Calculated properties

Task: estimate the r2SCAN+rVV10 result for Im-3m Cr(111) on Fm-3m Cs2PbCl6(111).
Answer: minimum atom–atom distance between film and substrate 2.41 Å and potential step due to the interface dipole -1.11 eV

Q: What does r2SCAN+rVV10 with HSE06 band edges give for hafnium oxide (010) [Pbca] covered by calcium manganite (010)?
A: The Ev(CaMnO₃) - Ev(HfO₂) is 0.578 eV and the Ec(CaMnO₃) - Ec(HfO₂) is -3.52 eV.

Task: estimate the r2SCAN+rVV10 with HSE06 band edges result for a MnIr(110)/CaCd₂Sb₂(0001) stack (remark: this method failed a lab check: a barrier's change between two metals on one substrate).
Answer: Schottky barrier height for electrons 0.0825 eV and Schottky barrier height for holes 0.497 eV

Task: estimate the r2SCAN+rVV10 with HSE06 band edges result for F-43m InAs(111)A on R-3m KErTe2(0001), fit 2 (remark: 4f levels left out).
Answer: Ev(InAs) - Ev(KErTe₂) -0.0204 eV and Ec(InAs) - Ec(KErTe₂) -1.38 eV

Task: estimate the r2SCAN+rVV10 result for Pm-3m NbRh3(100) on Fm-3m CaF2(111), fit 3 (remark: this method failed a lab check: work of separation).
Answer: work of separation (WoS) 0.685 J/m2

Q: What does r2SCAN+rVV10 with HSE06 band edges give for a bilayer with molybdenum sulfide selenide on top of molybdenum disulfide?
A: The Ec(MoSeS) - Ec(MoS₂) is -0.198 eV.

Task: estimate the r2SCAN+rVV10 result for Ia-3 La2O3(110) on Pnma Sb2S3(100).
Answer: work of separation (WoS) 0.627 J/m2, minimum atom–atom distance between film and substrate 2.01 Å and potential step due to the interface dipole -1.89 eV

Task: estimate the r2SCAN+rVV10 with HSE06 band edges result for a Co₂AlSi₂(11-20)/sodium sulfide (110) stack, lattice match 3 (remark: this method failed a lab check: a barrier's change between two metals on one substrate).
Answer: Schottky barrier height for electrons 0.699 eV and Schottky barrier height for holes 2.89 eV

Q: What does r2SCAN+rVV10 with HSE06 band edges give for a bilayer with In2Se3-tet on top of tin monosulfide?
A: The Ec(In₂Se₃-tet) - Ec(SnS) is -1.00 eV.

Task: estimate the r2SCAN+rVV10 result for Fm-3m CaTe(100) on P-4m2 HgCdTe2(001) [zincblende (100)].
Answer: work of separation (WoS) 0.554 J/m2, minimum atom–atom distance between film and substrate 3.23 Å and potential step due to the interface dipole -0.584 eV

Q: What does r2SCAN+rVV10 give for Pm-3m SrTiO3(110) on P63mc InN(11-20), fit 2?
A: The work of separation (WoS) is 1.51 J/m2, the minimum atom–atom distance between film and substrate is 2.09 Å and the potential step due to the interface dipole is -0.458 eV.

Task: estimate the DFT-r2SCAN result for a 4H-SiC channel with an amorphous SiO₁.₂₂N₀.₅₂ dielectric (remark: a learned potential made the glass).
Answer: ρ (insulator) 2.41 g/cm^3 and ion-clamped dielectric constant of the insulator 2.59

Task: estimate the DFT-r2SCAN result for Co in the Cu matrix (T = 850 K).
Answer: grain boundary segregation free energy -0.093 eV, segregation energy at the most favourable site -0.074 eV and lattice volume expansion per solute atom 0.419 Å^3

Q: What does r2SCAN+rVV10 give for Cu₂SnTe₃(010)/HoHg(110)?
A: The work of separation (WoS) is 1.46 J/m2, the minimum atom–atom distance between film and substrate is 2.87 Å and the work function difference (Cu₂SnTe₃ minus HoHg) is 0.593 eV.

Task: estimate the r2SCAN+rVV10 result for Cu₂CdSiSe₄(110)/silver thiophosphate (110).
Answer: work of separation (WoS) 0.720 J/m2, minimum atom–atom distance between film and substrate 2.24 Å and potential step due to the interface dipole 0.0716 eV

Task: estimate the r2SCAN+rVV10 with HSE06 band edges result for an yttrium monosilicide (010)/hexagonal boron nitride (0001) stack (remark: this method failed a lab check: a barrier's change between two metals on one substrate).
Answer: Schottky barrier height for electrons 0.673 eV and Schottky barrier height for holes 4.84 eV

Q: What does r2SCAN+rVV10 give for rhenium(10-10)/lanthanum disilicate (001)?
A: The minimum atom–atom distance between film and substrate is 2.04 Å and the potential step due to the interface dipole is 1.08 eV.

Task: estimate the r2SCAN+rVV10 result for Al₅C₃N(0001)/zinc oxide (0001)B, lattice match 2.
Answer: work of separation (WoS) 2.48 J/m2, minimum atom–atom distance between film and substrate 1.82 Å and potential step due to the interface dipole -1.72 eV

Task: estimate the r2SCAN+rVV10 result for Fddd Ag2SO4(011) on R-3m NaYS2(10-14).
Answer: work of separation (WoS) 0.950 J/m2, minimum atom–atom distance between film and substrate 2.23 Å and potential step due to the interface dipole 0.863 eV

Task: estimate the r2SCAN+rVV10 result for ditungsten carbide (010)/beryllium sulfide (110).
Answer: minimum atom–atom distance between film and substrate 1.75 Å

Task: estimate the r2SCAN+rVV10 result for vanadium(110)/PdHg(111).
Answer: work of separation (WoS) 3.74 J/m2, minimum atom–atom distance between film and substrate 2.44 Å and work function difference (V minus PdHg) 0.443 eV

Q: What does r2SCAN+rVV10 give for cubic cadmium sulfide (100)/monoclinic gallium oxide (100)?
A: The work of separation (WoS) is 0.575 J/m2, the minimum atom–atom distance between film and substrate is 2.32 Å and the potential step due to the interface dipole is 0.0134 eV.

Task: estimate the r2SCAN+rVV10 result for R-3m RbSmO2(0001) on C2/m As2Te3(001).
Answer: work of separation (WoS) 0.304 J/m2, minimum atom–atom distance between film and substrate 3.50 Å and potential step due to the interface dipole -2.72 eV

Q: What does r2SCAN+rVV10 with HSE06 band edges give for a bilayer with boron nitride on top of In2Se3-oct?
A: The Ec(BN) - Ec(In₂Se₃-oct) is 4.32 eV.